At the revPBE level, ScGaAl2O6 (Pm) (remark: doubtful: it includes the strain energy of another functional's geometry) shows an E_form of -2.54 eV/atom.
According to revTPSS, ZrNb3B8 (P6/mmm) (remark: doubtful: it includes the strain energy of another functional's geometry) has an E_form of -0.86 eV/atom.
At the PET-OMAD-S (machine-learned potential) level, PdPtCd4MgZn (Fmm2) shows an E_form of -0.26 eV/atom.
At the rev-vdW-DF2 level, a two-dimensional (2D) nanosheet of GeBiSbSe4 (R3m) (1L) shows an E_form of -0.24 eV/atom.
At the PBE level, Cu2MnSiS4 (Pmn2_1) shows an E_form of -0.51 eV/atom.
At the PET-OMAD-S (machine-learned potential) level, CaZn2Ge2 (P4/nmm) shows an E_form of -0.37 eV/atom.
At the PBEsol level, K4SnI6 (Pbam) shows an E_form of -1.35 eV/atom.
At the PET-MAD-S 1.6 (machine-learned potential) level, NaLaZn3CdP4 (Pm) shows an E_form of -0.70 eV/atom.
According to PBEsol, CdGe3S4 (R3m) has an E_form of -0.36 eV/atom.
At the MACE-MPA-0 (machine-learned potential) level, ScInAl2O6 (R3) shows an E_form of -2.85 eV/atom.
According to PBE, Hf2CO (R-3m) has an E_form of -1.76 eV/atom.
At the r2SCAN level, TaAl (P-6m2) (remark: doubtful: it includes the strain energy of another functional's geometry) shows an E_form of -0.22 eV/atom. Experiment gives TaAl (phase not stated) a formation enthalpy of -19.2 kcal/mol, or -0.416 eV/atom (298 K).
At the PBEsol level, Li3In2CoO6 (C2/m) shows an E_form of -1.69 eV/atom.
At the RPBE level, LaCu2Pt3 (Cmmm) (remark: doubtful: it includes the strain energy of another functional's geometry) shows an E_form of -0.63 eV/atom.
At the PBEsol level, CoNiPt6Si8 (Cm) shows an E_form of -0.72 eV/atom.
At the PET-MAD-S 1.6 (machine-learned potential) level, HfTaTe4 (P2/m) (remark: doubtful: it includes the strain energy of another functional's geometry) shows an E_form of -0.67 eV/atom.
At the PBE level, BaCaSn2O6 (I-42m) shows an E_form of -2.15 eV/atom.
According to MACE-MPA-0+D3(BJ) (machine-learned potential), ZrSn2GeO8 (I-4) has an E_form of -2.25 eV/atom.
According to LAK, a two-dimensional (2D) nanosheet of Sn2Pt2S4TeSe3 (remark: doubtful: it includes the strain energy of another functional's geometry) has an E_form of -0.34 eV/atom.
According to rev-vdW-DF2, ordered Sc0.6In0.4N (Immm) (remark: doubtful: it includes the strain energy of another functional's geometry) has an E_form of -1.18 eV/atom.
According to rVV10, Ru2Cl3Br3 (Amm2) has an E_form of -0.66 eV/atom.
At the PBEsol level, Fe2CoAu (Pmmm) shows an E_form of 0.11 eV/atom.
According to PBE, rock-salt InAs (Fm-3m) has an E_form of -0.04 eV/atom. In the lab, InAs (F-43m) shows a formation enthalpy of -58.6 kJ/mol (298 K).
According to MACE-MPA-0 (machine-learned potential), Ga2Al2NP3 (Cm) has an E_form of -0.53 eV/atom.